hexagonal AgRhO2 in P63/mmc, #194
functional: Meep, on r2SCAN with the gap of HSE06
wire-grid PER at 248 nm: 41.7 dB
wire-grid polarizer transmittance at 248 nm: 41 %

monoclinic BiAuO2 in P21/m, #11, gap: G0W0, wavelength: 248, period: 100, width: 30, height: 150
functional: Meep, on r2SCAN with the gap of G0W0 from r2SCAN
wire-grid PER at 248 nm: 42.8 dB
wire-grid polarizer transmittance at 248 nm: 40 %

NaBaNb2O6 in Fm-3m
functional: Meep, on r2SCAN
wire-grid PER at 248 nm: 23.2 dB
wire-grid polarizer transmittance at 248 nm: 50 %

KBaPb2Hf2TiTaS12 in Pm, gap: G0W0, wavelength: 248, period: 100, width: 30, height: 150
functional: Meep, on r2SCAN with the gap of G0W0 from r2SCAN
wire-grid PER at 248 nm: 50.5 dB
wire-grid polarizer transmittance at 248 nm: 41 %

cubic BaPbNbVO6 in F-43m, #216
functional: Meep, on r2SCAN
wire-grid PER at 248 nm: 41.9 dB
wire-grid polarizer transmittance at 248 nm: 36 %

tetragonal Ag2GaBSe4 in I-4, #82
functional: Meep, on r2SCAN with the gap of HSE06
wire-grid PER at 248 nm: 42.1 dB
wire-grid polarizer transmittance at 248 nm: 40 %

orthorhombic AgInTeSe in I212121, #24
functional: Meep, on r2SCAN+rVV10 with the gap of HSE06
wire-grid PER at 248 nm: 52.1 dB
wire-grid polarizer transmittance at 248 nm: 42 %

cubic Gd3ZnO in Pm-3m, #221
functional: Meep, on r2SCAN
wire-grid PER at 248 nm: 21.7 dB
wire-grid polarizer transmittance at 248 nm: 43 %

orthorhombic Ba2BiAlTe5 in Pnma, #62
functional: Meep, on r2SCAN with the gap of HSE06
wire-grid PER at 248 nm: 38.5 dB
wire-grid polarizer transmittance at 248 nm: 42 %

Sr4Ca5MgTe10 in R-3m, gap: G0W0, wavelength: 248, period: 100, width: 30, height: 150
functional: Meep, on r2SCAN with the gap of G0W0 from r2SCAN
wire-grid PER at 248 nm: 33.2 dB
wire-grid polarizer transmittance at 248 nm: 36 %

Ti2V2O9 in C2/c
functional: Meep, on r2SCAN+U with the gap of HSE06
wire-grid PER at 248 nm: 49.3 dB
wire-grid polarizer transmittance at 248 nm: 40 %

wurtzite-derived zinc titanium nitride
functional: Meep, on r2SCAN with the gap of HSE06
wire-grid PER at 248 nm: 46.1 dB
wire-grid polarizer transmittance at 248 nm: 31 %

monoclinic Ga4OSe4 in Cm, #8
functional: Meep, on r2SCAN with the gap of HSE06
wire-grid PER at 248 nm: 42.5 dB
wire-grid polarizer transmittance at 248 nm: 37 %

trigonal Ni3PdPt2O9 in P-3, #147
functional: Meep, on r2SCAN+U with the gap of HSE06
wire-grid PER at 248 nm: 45.0 dB

rhombohedral Gd2ZnAs2O in R-3m, #166, gap: HSE06, wavelength: 248, period: 100, width: 30, height: 150
functional: Meep, on r2SCAN with the gap of HSE06
wire-grid PER at 248 nm: 34.0 dB
wire-grid polarizer transmittance at 248 nm: 44 %

triclinic Ba2Ta5Nb10O32 in P1, #1
functional: Meep, on r2SCAN
wire-grid PER at 248 nm: 40.3 dB
wire-grid polarizer transmittance at 248 nm: 39 %

orthorhombic PbPtO2 in Imma, #74
functional: Meep, on r2SCAN with the gap of HSE06
wire-grid PER at 248 nm: 39.3 dB
wire-grid polarizer transmittance at 248 nm: 43 %

Cu5Co3GaAlO10 in R3m
functional: Meep, on r2SCAN+U with the gap of HSE06
wire-grid PER at 248 nm: 52.0 dB
wire-grid polarizer transmittance at 248 nm: 42 %

CdV2O6 in Pbcn
functional: Meep, on r2SCAN+U with the gap of HSE06
wire-grid PER at 248 nm: 48.2 dB
wire-grid polarizer transmittance at 248 nm: 40 %

rhombohedral Mg2HfTiN4 in R-3m, #166, gap: HSE06, wavelength: 248, period: 100, width: 30, height: 150
functional: Meep, on PBEsol with the gap of HSE06
wire-grid PER at 248 nm: 42.1 dB
wire-grid polarizer transmittance at 248 nm: 43 %

Na16In4SnTe12 in I23
functional: Meep, on r2SCAN with the gap of HSE06
wire-grid PER at 248 nm: 38.8 dB
wire-grid polarizer transmittance at 248 nm: 43 %

trigonal Li4Ag2Te3 in P-3m1, #164
functional: Meep, on r2SCAN+D4 with the gap of HSE06
wire-grid PER at 248 nm: 45.4 dB
wire-grid polarizer transmittance at 248 nm: 32 %

pyrochlore Y2Ti2O7 in Fd-3m
functional: Meep, on r2SCAN with the gap of HSE06
wire-grid PER at 248 nm: 17.9 dB
wire-grid polarizer transmittance at 248 nm: 49 %

MgTe in F-43m
functional: Meep, on r2SCAN+rVV10 with the gap of HSE06
wire-grid PER at 248 nm: 56.7 dB
wire-grid polarizer transmittance at 248 nm: 25 %